Computed values

| Compound | Symmetry | Functional | Remark | Result |
|---|---|---|---|---|
| In2SnTe3S2 | P1 | r2SCAN | - | hole effective mass (harmonic mean over directions) 1.848 mₑ; G_VRH 8.62 GPa; E_VRH 21.51 GPa; max. Γ phonon freq. (computed cell) 340.9 1/cm; Voigt-Reuss-Hill Poisson ratio ν_VRH 0.248; polycrystalline P-wave velocity 2.413 km/s |
| SnB2O3Br2 | P31m | HSE06 | doubtful | hole effective mass (harmonic mean over directions) 0.633 mₑ |